1. lead(II) sulfide [No. 186], (10-10) face, d_slab = 3.6 Å: DFT-r2SCAN CBM depth below vacuum 3.35 eV; vs observed: PbS (Fm-3m): electron affinity 4.6 eV (300 K)
2. Zr3CN2 [No. 164], N_C[0] center, supercell of 24 atoms: DFT-PBEsol density of electronic states g(E) within roughly 0.4 eV on either side of the Fermi level 0.289 states/eV per atom
3. antimony(III) telluride, two-dimensional structure, -0.5% in-plane biaxial strain: DFT-PBE CBM depth below vacuum 4.04 eV
4. Hf2VS4Se2 [No. 8], two-dimensional structure, 1L: PBE+D3(BJ) average distance from each atom to its closest neighbor 2.487 Å, vertical distance between the top and bottom atoms 3.140 Å, a 3.530 Å, unit-cell edge length b 18.32 Å
5. Ga2AlAsSb2 [No. 44], (010) face, d_slab = 8.5 Å: revPBE CBM depth below vacuum 3.63 eV
6. rutile stannic oxide [No. 136], (001) face, d_slab = 6.4 Å: DFT-PBEsol ionization potential 6.95 eV; vs observed: SnO2 (P42/mnm): ionisation energy 8.6 eV
7. KTlTiF6 [No. 156]: DFT-PBE bulk modulus B 25 GPa
8. rutile chromium dioxide [No. 136]: WC net spin moment 0.67 μB per atom; vs observed: saturation moment per atom 0.677 μB (extrapolated to 0 K)
9. ordered In0.25Al0.75N [No. 6], Al_In[0] center, 32-atom simulation cell, with respect to the elemental phases: rSCAN (remark: doubtful: it includes the strain energy of another functional's geometry) E_form -3.27 eV
10. TaWMo [No. 42], (100) face, d_slab = 4.7 Å: DFT-PBE calculated energy gap 0.00 eV
11. aluminum antimonide [No. 63], (100) face, d_slab = 5.5 Å: DFT-r2SCAN ionization potential 5.11 eV; vs observed: AlSb (F-43m): ionisation energy 5.2 eV
12. InAlO3 [No. 161], (11-20) face, d_slab = 7.7 Å: revPBE+D3(BJ) ionization potential 6.33 eV
13. corundum-type In2O3 [R-3c], (0001) surface, 4.8 Å film: DFT-PBE ionization potential 5.67 eV; vs observed: In2O3 (Ia-3): ionisation energy 8.15 eV
14. La2YLuO6 [No. 156], (11-20) face, d_slab = 7.6 Å: DFT-PBE ionization potential 4.17 eV
15. rock-salt LiCl [Fm-3m], (001) surface, 10.1 Å film: DFT-PBEsol ionization potential 7.06 eV
16. ordered Si1.5Ge0.5C [No. 20], (110) face, d_slab = 9.1 Å: HSE06@PBE calculated energy gap 1.01 eV